[HISS] missing O atom with 2 H atoms added, near the boundary of amorphous HfO₂ on amorphous InGa₃Zn₂O₈, depth in a-HfO₂ = 1.0 Å, relative to interface 1 (remark: one site in one model; one charge is only metastable; the passivant doesn't stay bonded at the defect; includes a wider rearrangement of the stack; the same calculation in HSE06 missed its lab check): defect level (+4/+3) above EV of a-InGa₃Zn₂O₈ = 6.25 eV